- Hf2CS MAX phase: r²SCAN ρ 11.22 g/cm^3, E_hull (compound itself excluded from the hull) -46 meV atom⁻¹, DOS at the Fermi level 0.14 per eV per atom
- SrBi2O(BO3)2 [P63]: r²SCAN ρ 6.49 g/cm^3, E_hull (compound itself excluded from the hull) 12 meV atom⁻¹, cohesive energy 5.45 eV per atom
- NaLuSe2 [R-3m, No. 166]: r²SCAN+rVV10 ρ 6.12 g/cm^3, E_hull (compound itself excluded from the hull) -156 meV atom⁻¹, cohesive energy 4.71 eV per atom
- Mg4Pt4Ag2Ge5 [I-4, No. 82]: GGA-PBEsol ρ 8.69 g/cm^3, DOS at the Fermi level 0.43 per eV per atom
- ZrNiH [Cmcm, No. 63]: r²SCAN ρ 7.29 g/cm^3, E_hull (compound itself excluded from the hull) 82 meV atom⁻¹, cohesive energy 4.67 eV per atom, DOS at the Fermi level 0.47 per eV per atom
- Tl2(IO3)I [P-1], no spin: r²SCAN+rVV10 ρ 7.18 g/cm^3, cohesive energy 2.92 eV per atom
- Sr2(BN2)(N3) [R-3m, No. 166]: GGA-PBEsol ρ 2.99 g/cm^3
- SbOBr [Pnma, No. 62]: r²SCAN+D3 ρ 4.85 g/cm^3
- Ra3BaPt2 [P-4m2, No. 115]: r²SCAN ρ 8.27 g/cm^3, E_hull (compound itself excluded from the hull) 76 meV atom⁻¹, cohesive energy 3.55 eV per atom, DOS at the Fermi level 0.51 per eV per atom
- BaLaIn2 [I4/mmm, No. 139]: r²SCAN ρ 6.19 g/cm^3, E_hull (compound itself excluded from the hull) 61 meV atom⁻¹, cohesive energy 3.24 eV per atom, DOS at the Fermi level 0.43 per eV per atom
- Pd2AgH2 [P3m1, No. 156]: r²SCAN ρ 9.76 g/cm^3, E_hull (compound itself excluded from the hull) 12 meV atom⁻¹, cohesive energy 3.23 eV per atom, DOS at the Fermi level 0.25 per eV per atom
- LiReAl2 [I4/mmm]: r²SCAN ρ 7.52 g/cm^3, cohesive energy 4.25 eV per atom, DOS at the Fermi level 0.037 per eV per atom